{"compound": "amorphous In-Ga-O with In:Ga = 2:1", "system": "O atom (bonded to 3 In and 1 Ga; 3.32 Å from the defect) at interstitial H (charge -1; as H on metal; nearest metals Ga at 1.8 Å, In at 1.9 Å, Ga at 2.5 Å, Ga at 2.9 Å and Ga at 3.1 Å)", "method": "r2SCAN", "remark": "such values missed their lab check; a learned potential made the glass; usually not the lowest form at this charge", "¹⁷O C_Q [MHz]": 3.72, "electric field gradient asymmetry parameter": 0.57}
{"compound": "amorphous In-Ga-O with In:Ga = 3:1", "system": "O atom (bonded to 4 In at 2.11 to 2.58 Å), quenched sample no. 7, free of defects", "method": "r2SCAN with semicore states", "remark": "such values missed their lab check; a learned potential made the glass", "¹⁷O C_Q [MHz]": 3.48}